DFT results

## SrLi2Pd (space group #63), on the lattice of SrMg2Pd
HSE06 hybrid DFT results
calculated band-gap energy: 0.0 eV

## ZrMn4In (space group #216), spins tetrahedral
DFT (PBEsol) results
calculated band-gap energy: 0.0 eV